With r2SCAN+rVV10, we obtain for NaSrSc2Zn6 in R3m a density ρ of 4.46 g/cc, an energy relative to competing phases of 73 meV atom⁻¹, a cohesive energy of 2.43 eV atom⁻¹ and a density of states at the Fermi energy of 0.56 per eV per atom.